Calculated properties

compound & symmetry & system & functional & remark & mean density of states in a window of roughly ±0.4 eV centred on E_F [states/eV per atom] & spin polarization near E_F [%] & total spin moment per cell [μ_B] & maximum local spin moment [μ_B] \\
\hline
CrFe4Rh & F-43m & Pd substituting for Rh, 1 in 4 & PBEsol & doubtful & 0.927 & 4.83 & 22.09 & 2.218 \\